DFT results

W2SiC (Pmm2) was studied in PBEsol, where its density of states within about 0.4 eV of the Fermi level equals 0.528 states/eV per atom, its shear modulus (Hill average) equals 99.95 GPa, its Young's modulus (Hill average) equals 266.4 GPa, its Poisson's ratio (Hill average) equals 0.333, its longitudinal speed of sound in a polycrystal equals 5.511 km/s and its transverse speed of sound in a polycrystal equals 2.761 km/s.
Within r2SCAN-L, TaMn2Ge (#123) is found to have a density of states within about 0.4 eV of the Fermi level of 0.544 states/eV per atom, a spin polarisation near the Fermi level of -71.94 % and a largest spin moment on one atom of 0.616 μB.
Within optPBE-vdW, Pt_{Ta} (site 1 of 3) in pentatantalum trisilicide (#69) (1/20 substitution) is found to have a density of states within about 0.4 eV of the Fermi level of 0.415 states/eV per atom.
Neutral V_{La} in LaNiGe (#194) (24 atoms per supercell) was studied in PBEsol, where its density of states within about 0.4 eV of the Fermi level equals 0.950 states/eV per atom.